Computed values

Within PBEsol, Nb2CN (P-3m1) (-1% biaxial strain in the (0001) plane) is found to have a lowest zone-center optical phonon frequency (negative if imaginary) of 174.9 1/cm.
Within revTPSS, CrRb₂F₆ (Fm-3m, No. 225) (+3% isotropic strain within the (001) plane) (remark: doubtful: the average over energy may be far from the value at the Fermi level itself, and can even change the other way) is found to have an electronic density of states near the Fermi level (within about 0.2 eV) of 0.693 states/eV per atom.
Within LDA, CuAu-ordered GaInSb₂ (P-4m2, No. 115) (+1% isotropic strain within the (001) plane) is found to have an atomic volume of 31 Å3/atom.
Within LAK, CaGa2P2 (R-3m) is found to have a theoretical energy gap of 0.6 eV.